Simulation summary

Crystal  Space group  Case  Theory  N(EF) [states/(eV atom)]  Energy per atom relative to the perfect crystal [eV per atom]
Cr3Si  No. 223  anti-site disordering, S = 0.75, where S = 1 is full order and S = 0 a random alloy, magnetic moments started ferromagnetic  GGA-PBEsol  0.79  0.126